We ran LDA on rock-salt ZrC (space group Fm-3m) and found that its electronic density of states near the Fermi level (within about 0.4 eV) is 0.158 states/eV per atom.
We ran LDA on Ti4C3N (space group Pm-3m) and found that its electronic density of states near the Fermi level (within about 0.4 eV) is 0.224 states/eV per atom, its shear modulus (VRH average) is 217.2 GPa, its VRH Young's modulus is 522.8 GPa, its frequency of the highest optical mode at Γ in the computed cell is 617.6 1/cm, its mixing enthalpy with respect to Fm-3m TiC and Fm-3m TiN is -32.73 meV/atom and its νH is 0.204.
We ran r2SCAN on BaSr (space group P4/mmm, tetragonal) and found that its electronic density of states near the Fermi level (within about 0.4 eV) is 1.492 states/eV per atom and its enthalpy of mixing ΔH_mix with respect to pure Fm-3m strontium and Fm-3m barium is -0.570 meV/atom.
When BaLi (space group Pm-3m, cubic) is calculated with PBE, the electronic density of states near the Fermi level (within about 0.4 eV) is 1.153 states/eV per atom and the enthalpy of mixing ΔH_mix with respect to pure Im-3m barium and Im-3m lithium is 37.81 meV/atom.
We ran r2SCAN on Y2HfB6 (space group R-3m, rhombohedral) and found that its electronic density of states near the Fermi level (within about 0.4 eV) is 0.245 states/eV per atom.
When AuSb2 (space group Pa-3) is calculated with LDA (VWN), the electronic density of states near the Fermi level (within about 0.4 eV) is 0.410 states/eV per atom.
We ran PBE on MgCd5 (space group P-62m, hexagonal) and found that its electronic density of states near the Fermi level (within about 0.4 eV) is 0.272 states/eV per atom.
We ran revPBE on LiMg7 (space group P-6m2) and found that its electronic density of states near the Fermi level (within about 0.4 eV) is 0.371 states/eV per atom.
We ran PBEsol on PdAsS (space group P213, cubic) and found that its electronic density of states near the Fermi level (within about 0.4 eV) is 0.449 states/eV per atom, its shear modulus (VRH average) is 43.61 GPa, its VRH Young's modulus is 116.9 GPa, its elastic stiffness coefficient c11 is 199.7 GPa, its elastic stiffness coefficient c12 is 82.79 GPa and its elastic stiffness coefficient c44 is 35.81 GPa.
When L12 scandium trialuminide (space group Pm-3m, cubic) is calculated with PBE, the electronic density of states near the Fermi level (within about 0.4 eV) is 0.339 states/eV per atom.
When CuRh (space group P4/mmm) is calculated with PBEsol, the electronic density of states near the Fermi level (within about 0.4 eV) is 1.444 states/eV per atom, the shear modulus (VRH average) is 65.11 GPa, the VRH Young's modulus is 177.8 GPa, the frequency of the highest optical mode at Γ in the computed cell is 268.2 1/cm, the enthalpy of mixing ΔH_mix with respect to pure Fm-3m rhodium and Fm-3m copper is 164.8 meV/atom and the νH is 0.365.
When Y2ZnHg (space group Fm-3m, cubic) is calculated with LDA (remark: doubtful: the average over energy may be far from the value at the Fermi level itself, and can even change the other way), the electronic density of states near the Fermi level (within about 0.4 eV) is 0.957 states/eV per atom.
When fluorite-type cobalt disilicide (space group Fm-3m, cubic) is calculated with TPSS, the electronic density of states near the Fermi level (within about 0.4 eV) is 0.320 states/eV per atom.
We ran PBEsol on CaTl (space group R-3m, rhombohedral) and found that its electronic density of states near the Fermi level (within about 0.4 eV) is 0.490 states/eV per atom, its shear modulus (VRH average) is 21.26 GPa, its VRH Young's modulus is 53.59 GPa, its elastic stiffness coefficient c11 is 73.57 GPa, its elastic stiffness coefficient c12 is 22.62 GPa and its elastic stiffness coefficient c13 is 15.46 GPa.
When NiAl (space group R-3m) is calculated with r2SCAN, the electronic density of states near the Fermi level (within about 0.4 eV) is 0.426 states/eV per atom.
When fcc elemental lithium is calculated with PBE, the electronic density of states near the Fermi level (within about 0.4 eV) is 0.494 states/eV per atom.